Calculated properties

HSE gives rhombohedral FeSc2AlO6 (iron scandium aluminum oxide) in R3 a ΔE_f of -3.03 eV/atom.
GGA-PBEsol predicts that orthorhombic Pt3BiSb2 (platinum bismuth antimonide) in Cmcm has a ΔE_f of -0.37 eV/atom.
r²SCAN predicts that cubic Co21Ga2B6 (cobalt gallium boride) in Fm-3m has a ρ of 8.53 g cm⁻³, an E_compound − E_competing phases of 33 meV per atom, an E_coh per atom of 5.01 eV/atom and an electronic DOS g(E_F) of 0.89 per eV per atom.
r²SCAN predicts that tetragonal calcium lanthanum sulphide (CaLa2S4) in I-42d has a magnetization M of 0.00 μB per atom.
G0W0@r²SCAN, before the exciton gives Mg5PtV12O36 in P-1 a calculated G₀W₀ quasiparticle gap (excitonic effects neglected) of 2.14 eV.
r²SCAN predicts that N in an interstitial position in cubic Ni21Sn2B6 (nickel tin boride) in Fm-3m has an interstitial nitrogen binding energy of -1.15 eV, a volume occupied by a single inserted N atom of 9.4 Å³ and a change in total cell magnetisation on addition of one nitrogen atom of -0.88 Bohr magnetons.
r²SCAN gives tetragonal NiPtSi4 (nickel platinum silicide) in P4/mmm a ΔE_f of -0.36 eV/atom.
HSE predicts that Si2N2Te in Cmc21 has a hole Fermi surface complexity factor (HSE06) of 1.2, a HSE06 hole effective mass along the lightest direction of 0.36 m_0, a HSE06-calculated hole mass m_h along the highest-mass direction of 1.38 m_0, a smallest HSE06 direct gap between the top two valence bands near the band edge of 0.68 eV, an assured HSE06 complexity factor for holes of 1.2 and an assured hole density-of-states effective mass (HSE06) of 0.56 m_0.
r²SCAN gives monoclinic Tl2HfO3 (thallium hafnium oxide) in P21/m a ΔE_f of -2.17 eV/atom.
GGA-PBEsol gives orthorhombic Mo-Rh-Pt compound Mo3RhPt2 in Pmma a magnetization M of 0.00 μB per atom.
r²SCAN predicts that rhombohedral Na2Hf5N6 (sodium hafnium nitride) in R-3m has a bulk modulus B_0 of 116 GPa.
r²SCAN+rVV10 gives tetragonal K2PtO2 (potassium platinum oxide) in I4/mmm a volume of 20.3 Å^3/atom.